Computed values

According to rev-vdW-DF2, SiCl4 adsorbed on Co/Si-terminated CoSi(100) precovered with 0.6 iPr-dad per nm² (1.56 nm² cell, iPr-dad: 1,4-diisopropyl-1,4-diazabutadiene) has a shortest Cl–Co bond length between adsorbate and surface of 2.40 Å and a maximum Cl-Si bond length within the adsorbate of 2.07 Å.